Calculated properties

Q: What does harmonic transition-state theory on RPBE//rev-vdW-DF2 give for Al(N(CH₃)₂)(C₂H₅)₂* ⟶ Al(C₂H₅)₂* + N(CH₃)₂* over the Al termination of D023-type ZrAl₃(110) (remark: a stray imaginary mode, so a lower structure may lie near; a reactant or product has no intact minimum; further bonds break past the saddle)?
A: The log10 of the forward rate constant in s⁻¹ (200 °C) is 8.9, the log10 of the forward rate constant in s⁻¹ (300 °C) is 9.8, the log10 of the forward rate constant in s⁻¹ (400 °C) is 10.4 and the log10 of the reaction probability per collision from the gas (300 °C) is -4.9.

Q: What does harmonic transition-state theory on r²SCAN+rVV10//rev-vdW-DF2 give for the reaction Ir(MeCp)(chd)* → Ir(chd)* + (MeCp)* on Ir(111) precovered with 5.6 NH per nm² (1.61 nm² cell, chd: 1,3-cyclohexadiene) (remark: the same calculation in rev-vdW-DF2 missed its lab check on clean surfaces' barriers; the layer has a lower arrangement that the search missed; the search may have missed a lower arrangement of the layer; DFT didn't follow the whole path; may be too fast, as any rise to the separated fragments isn't counted)?
A: The log10 of the forward rate constant in s⁻¹ (200 °C) is -6.9, the log10 of the forward rate constant in s⁻¹ (300 °C) is -3.3, the log10 of the forward rate constant in s⁻¹ (400 °C) is -0.8 and the log10 of the reaction probability per collision from the gas (300 °C, if the layer doesn't block it) is -11.0.

Q: What does harmonic transition-state theory on r²SCAN+rVV10//rev-vdW-DF2 give for SiH₂Cl₂* → SiH₂Cl* + Cl* over Ni-terminated δ-phase Ni₂Si(100) (setting b < a < c) carrying 22.9 Ni atoms nm⁻² (1.05 nm² cell) (remark: the same calculation in rev-vdW-DF2 missed its lab check on clean surfaces' barriers; may include the slab's own magnetism; an adsorbed state may be short-lived; it may split as it lands; the path may rise further; only an estimate, as no saddle converged; further bonds break past the saddle)?
A: The log10 of the forward rate constant in s⁻¹ (200 °C) is 12.0, the log10 of the forward rate constant in s⁻¹ (300 °C) is 12.0 and the log10 of the forward rate constant in s⁻¹ (400 °C) is 12.1.

Task: estimate the harmonic transition-state theory on r²SCAN+rVV10//rev-vdW-DF2 result for the reaction Hf(MeCp)2(NH)* → Hf(MeCp)(NH)* + (MeCp)* on Hf/N-terminated HfN(100) (remark: the same calculation in rev-vdW-DF2 missed its lab check on barriers; an adsorbate's ring lies on the surface, and has nearly left its metal).
Answer: log10 of the forward rate constant in s⁻¹ (200 °C) 10.0, log10 of the forward rate constant in s⁻¹ (300 °C) 10.6 and log10 of the forward rate constant in s⁻¹ (400 °C) 11.0

Q: What does harmonic transition-state theory on r²SCAN+rVV10//rev-vdW-DF2 give for the reaction Ru(C2H5)Cp(CO)2* + O* → Ru(CH3CH)Cp(CO)2* + OH* on Ru(0001) precovered with 5.0 O per nm² (1.59 nm² cell) (remark: the same calculation in rev-vdW-DF2 missed its lab check on clean surfaces' barriers; may be too fast, as any rise to the separated fragments isn't counted)?
A: The log10 of the forward rate constant in s⁻¹ (200 °C, per site at unit coverages) is 1.4, the log10 of the forward rate constant in s⁻¹ (300 °C, per site at unit coverages) is 3.4 and the log10 of the forward rate constant in s⁻¹ (400 °C, per site at unit coverages) is 4.8.

Task: estimate the harmonic transition-state theory on optB88-vdW//rev-vdW-DF2 result for the reaction Rh(EtCp)(chd)* → Rh(cyclo[CH2CHCHCHCHCH])(EtCp)* + H* on Rh(211) (chd: 1,3-cyclohexadiene) (remark: the same calculation in rev-vdW-DF2 missed its lab check on barriers; an adsorbate's ring lies on the surface, and has nearly left its metal; further bonds break past the saddle).
Answer: log10 of the forward rate constant in s⁻¹ (200 °C) 7.9, log10 of the forward rate constant in s⁻¹ (300 °C) 8.8 and log10 of the forward rate constant in s⁻¹ (400 °C) 9.5

Task: estimate the harmonic transition-state theory on RPBE//rev-vdW-DF2 result for cleavage of SiHCl₃* into SiCl₃* + H* on a CoSi₂(111) slab terminated by Si and pre-covered by 1.8 PF₃ per nm² (1.12 nm² cell) (remark: DFT didn't follow the whole path; may be too fast, as any rise to the separated fragments isn't counted; the reactant is unbound in this method, so this means little).
Answer: log10 of the forward rate constant in s⁻¹ (200 °C) 4.0, log10 of the forward rate constant in s⁻¹ (300 °C) 5.4 and log10 of the forward rate constant in s⁻¹ (400 °C) 6.4

Q: What does harmonic transition-state theory on optB88-vdW//rev-vdW-DF2 give for Al(CH₃CH(CH₂)CH₃)2Cl → Al(CH₃CH(CH₂)CH₃)2 + Cl (all species adsorbed, NiAl(100), Al termination) (remark: the same calculation in rev-vdW-DF2 missed its lab check on barriers)?
A: The log10 of the forward rate constant in s⁻¹ (200 °C) is 10.7, the log10 of the forward rate constant in s⁻¹ (300 °C) is 11.1, the log10 of the forward rate constant in s⁻¹ (400 °C) is 11.4, the log10 of the backward rate constant in s⁻¹ (300 °C, per site at unit coverages) is 9.9 and the log10 of the reaction probability per collision from the gas (300 °C) is 0.0.

Task: estimate the harmonic transition-state theory on optB88-vdW//rev-vdW-DF2 result for the reaction SiH3Cl* → SiH3* + Cl* on Si-terminated C54-TiSi2(111) precovered with 3.9 (Cp) per nm² (1.82 nm² cell) (remark: the same calculation in rev-vdW-DF2 missed its lab check on clean surfaces' barriers; the layer has a lower arrangement that the search missed; the surface itself rearranges; DFT didn't follow the whole path).
Answer: log10 of the forward rate constant in s⁻¹ (200 °C) -0.5, log10 of the forward rate constant in s⁻¹ (300 °C) 1.5, log10 of the forward rate constant in s⁻¹ (400 °C) 2.9 and log10 of the reaction probability per collision from the gas (300 °C, if the layer doesn't block it) -9.8

Task: estimate the harmonic transition-state theory on RPBE//rev-vdW-DF2 result for the reaction RhCl(CO)2* → RhCl(CO)* + CO* on Al/Rh-terminated RhAl(110) precovered with 5.9 CH3 per nm² (1.01 nm² cell) (remark: it may split as it lands; may be too fast, as any rise to the separated fragments isn't counted).
Answer: log10 of the forward rate constant in s⁻¹ (200 °C) 8.6, log10 of the forward rate constant in s⁻¹ (300 °C) 9.3 and log10 of the forward rate constant in s⁻¹ (400 °C) 9.8

Q: What does harmonic transition-state theory on optB88-vdW//rev-vdW-DF2 give for (CH₃)₂NNH₂* → N(CH₃)₂* + NH₂* on Mo(110) precovered with 10.7 O atoms/nm² (1.12 nm² cell) (remark: the same calculation in rev-vdW-DF2 missed its lab check on clean surfaces' barriers; the layer rearranges into a higher form than its reference, and a lower one may exist; the layer has a lower arrangement that the search missed)?
A: The log10 of the forward rate constant in s⁻¹ (200 °C) is 7.2, the log10 of the forward rate constant in s⁻¹ (300 °C) is 8.3 and the log10 of the forward rate constant in s⁻¹ (400 °C) is 9.1.

Task: estimate the harmonic transition-state theory on r²SCAN+rVV10//rev-vdW-DF2 result for the reaction cyclo[CH(O)CH2CH2CHCHCH2CH2CH]* + O* → cyclo[C(O)CH2CH2CHCHCH2CH2CH]* + OH* on Pt(111) (remark: the same calculation in rev-vdW-DF2 missed its lab check on barriers).
Answer: log10 of the forward rate constant in s⁻¹ (200 °C, per site at unit coverages) -4.5, log10 of the forward rate constant in s⁻¹ (300 °C, per site at unit coverages) -1.3, log10 of the forward rate constant in s⁻¹ (400 °C, per site at unit coverages) 0.9 and log10 of the backward rate constant in s⁻¹ (300 °C, per site at unit coverages) -9.2

Task: estimate the harmonic transition-state theory on optB88-vdW//rev-vdW-DF2 result for the reaction Al(N(CH3)2)(Me-amd)* → Al(Me-amd)* + N(CH3)2* on Al/Cu-terminated θ-CuAl2(101) (Me-amd: N,N'-dimethylacetamidinate) (remark: the same calculation in rev-vdW-DF2 missed its lab check on barriers).
Answer: log10 of the forward rate constant in s⁻¹ (200 °C) 5.4, log10 of the forward rate constant in s⁻¹ (300 °C) 6.8, log10 of the forward rate constant in s⁻¹ (400 °C) 7.8 and log10 of the backward rate constant in s⁻¹ (300 °C, per site at unit coverages) 10.6

Task: estimate the harmonic transition-state theory on optB88-vdW//rev-vdW-DF2 result for the Si₂Cl₆* → 2 SiCl₃* reaction on silicon-terminated tetragonal MoSi₂(112) precovered with 4.8 bromine atoms per nm² (1.24 nm² cell) (remark: the same calculation in rev-vdW-DF2 missed its lab check on clean surfaces' barriers; the surface itself rearranges; the layer rearranges into a higher form than its reference, and a lower one may exist; the barrier may be too low, as DFT didn't follow the whole path; DFT didn't follow the whole path; may be too fast, as any rise to the separated fragments isn't counted).
Answer: log10 of the forward rate constant in s⁻¹ (200 °C) -11.3, log10 of the forward rate constant in s⁻¹ (300 °C) -7.2, log10 of the forward rate constant in s⁻¹ (400 °C) -4.3 and log10 of the reaction probability per collision from the gas (300 °C, if the layer doesn't block it) -19.7

Q: What does harmonic transition-state theory on rev-vdW-DF2 give for the reaction Ru(EtCp)2* → Ru(EtCp)* + (EtCp)* on Al-terminated RuAl(100) precovered with 13.6 H per nm² (1.61 nm² cell) (remark: this method missed its lab check on clean surfaces' barriers; DFT didn't follow the whole path; may be too fast, as any rise to the separated fragments isn't counted)?
A: The log10 of the forward rate constant in s⁻¹ (200 °C) is -0.9, the log10 of the forward rate constant in s⁻¹ (300 °C) is 1.4 and the log10 of the forward rate constant in s⁻¹ (400 °C) is 3.0.

Q: What does harmonic transition-state theory on RPBE//rev-vdW-DF2 give for the reaction HI* → H* + I* on Si-terminated PtSi(011) (axes b < a < c) precovered with 6.3 I per nm² (1.58 nm² cell) (remark: the surface itself rearranges)?
A: The log10 of the forward rate constant in s⁻¹ (200 °C) is -5.9, the log10 of the forward rate constant in s⁻¹ (300 °C) is -2.9, the log10 of the forward rate constant in s⁻¹ (400 °C) is -0.8, the log10 of the backward rate constant in s⁻¹ (300 °C, per site at unit coverages) is 6.0 and the log10 of the reaction probability per collision from the gas (300 °C, if the layer doesn't block it) is -18.2.